In on Hf's site near the interface of amorphous HfO2 on amorphous InGa3Zn2O8, 5.7 Å into the amorphous HfO2 from interface 1, at a site bonded to 7 O | TASK (remark: one site in one model; the glass itself may hold the carrier; involves a charge at which the stack's own anions bond to each other; the same calculation in HSE06 missed its lab check) | (+1/-1) charge transition level above the a-InGa3Zn2O8 VBM 0.63 eV